Simulation summary

Sb4Se3S3 (space group P2/m, No. 10), free-standing 2D crystal, thickness of 2 layers / hybrid DFT (HSE06) / electron affinity χ 4.90 eV
Mg2CdZnO4 (space group P4/mmm), neutral F interstitial, 32-atom cell, from the pure elements / PBE+D3 (remark: doubtful: it includes the strain energy of another functional's geometry) / ΔE_f 0.21 eV